Simulation summary

Task: estimate the DFT-r2SCAN result for the In0.5Ga0.5P/GaAs(001) heterojunction with an interfacial Cu interstitial (1.56·10¹⁴ at./cm²).
Answer: energy difference, bulk interstitial in GaAs minus principal interface site 0.22 eV, energy change on moving from the main interface site to an interstitial site in the interface 0.00 eV and energy difference, bulk interstitial in In0.5Ga0.5P minus principal interface site -0.02 eV

Q: What does DFT-r2SCAN give for Mn in place of Ga or In at the interface of In0.5Ga0.5P on GaAs(001) (1.56×10¹⁴ per cm²)?
A: The energy at the In site in bulk In0.5Ga0.5P relative to the main interface site is 0.17 eV and the energy at the Ga site in bulk In0.5Ga0.5P relative to the main interface site is 0.04 eV.